DFT results

the strontium fluoride Sr2F5 [Ibam] was studied in DFT-HSE06, where its magnitude of the largest F magnetic moment within atomic spheres equals 0.38 μ_B.
Within r²SCAN+rVV10, La6Ge2SeS3 [C2/m] is found to have a 46 component of the elastic stiffness tensor in Voigt notation of -10.3 GPa.
Within r²SCAN+rVV10, BiIn4SnSe8 [R3m] is found to have an optical absorption per unit volume of a small spherical particle in water between 400 and 700 nm of 6.0 μm²/μm³ and an optical absorption per unit volume of a small spherical particle in water between 700 and 1350 nm of 5.0 μm²/μm³.
Within DFT-r2SCAN, the Fe-Pd-Ga compound FePdGa2 [P4/mmm] is found to have an unscreened Drude plasma frequency ħω_p of 4.23 eV, a minimum unscreened plasma energy over polarizations of 2.85 eV, a position of the lowest plasmon resonance of 18.56 eV, a solar absorptance at zero transmittance of 46 %, a daylight transmission at 10 nm thickness of 21 % and a hyperbolic spectral bandwidth Δ(ħω) of 0.00 eV.